* InSe₃ (space group #1): phonons at Γ and the response to a field (r2SCAN+rVV10) static permittivity, as AMSET was given it 12.1, polar phonon's effective energy 13 meV
* Cu₂MgSiTe₄ (space group #121): phonons at Γ and the response to a field (r2SCAN+rVV10) static permittivity, as AMSET was given it 10.7, polar phonon's effective energy 32 meV
* TlIn₅S₆ (space group #11): phonons at Γ and the response to a field (r2SCAN+rVV10) static permittivity, as AMSET was given it 20.2, polar phonon's effective energy 21 meV
* ordered Hg₀.₂₅Zn₀.₇₅Se (space group #31): phonons at Γ and the response to a field (r2SCAN+rVV10) static permittivity, as AMSET was given it 11.3, polar phonon's effective energy 22 meV
* W₂SbAs₃O₁₂ (space group #6): phonons at Γ and the response to a field (r2SCAN) static permittivity, as AMSET was given it 12.8, polar phonon's effective energy 75 meV
* K₂HgSnSe₄ (space group #121): phonons at Γ and the response to a field (r2SCAN+rVV10) static permittivity, as AMSET was given it 10.5, polar phonon's effective energy 18 meV
* Pb3(AsO4)2 (space group P21/c): phonons at Γ and the response to a field (r2SCAN+rVV10) static permittivity, as AMSET was given it 32.5, polar phonon's effective energy 34 meV
* Mg₂CdSeS₂ (space group #36): phonons at Γ and the response to a field (r2SCAN+rVV10) static permittivity, as AMSET was given it 7.3, polar phonon's effective energy 39 meV